rhombohedral potassium yttrium bismuth telluride (KY4Bi2Te3) (R-3m) was studied in r2SCAN+rVV10, where its volumetric mass density equals 6.17 g/cc, its E_compound − E_competing phases equals 9 meV atom⁻¹, its atomisation energy per atom equals 4.53 eV atom⁻¹ and its D(EF) equals 0.18 per eV per atom. Within r2SCAN+rVV10, hexagonal zinc aluminum boride (ZnAl2B6) (P6/mmm) is found to have a mean atomic volume of 8.6 A^3/atom. Within r2SCAN meta-GGA, Co3RuN4 (P-43m) is found to have a formation energy from the elements of 0.11 eV atom⁻¹. RhSn (P6/mmm) was studied in r2SCAN meta-GGA, where its rigidity modulus equals 78 GPa and its Young's modulus equals 198 GPa. hexagonal scandium titanium boride (ScTi2B6) (P6/mmm) was studied in r2SCAN meta-GGA, where its bulk elastic modulus equals 236 GPa. tetragonal lithium indium phosphide (LiInP2) (P-42_1m) was studied in r2SCAN+rVV10, where its bulk elastic modulus equals 41 GPa. Within Meep, on r2SCAN with the gap of HSE06, NiSi3P4 (Pmn21) is found to have a polarization extinction ratio (PER) of the wire grid at 365 nm of 48.3 dB and a WGP transmittance at 365 nm of 60 %. Within r2SCAN+U, monoclinic Na10Cu5Ti4GeO20 (C2/m) (remark: the magnetic order is undecided) is found to have a total magnetic moment per atom of 0.12 Bohr magnetons per atom. NaAlTe2 (I4/mcm) was studied in r2SCAN, of the electrons alone, at long wavelengths, where its birefringence magnitude equals 0.293 and its refraction index equals 2.573. A (001) slab of monoclinic La2Si2ON4 (P2_1) was studied in DFT (PBEsol), where its surface energy γ equals 1.24 J m-2. Within r2SCAN meta-GGA, a (021) slab of orthorhombic rhenium ruthenium boride (Re2RuB6) (Cmcm) is found to have a surface energy γ of 3.33 J m-2. Within HSE06 hybrid DFT, monoclinic PdSiS3 (C2/m) is found to have a calculated electronic band gap of 2.33 eV.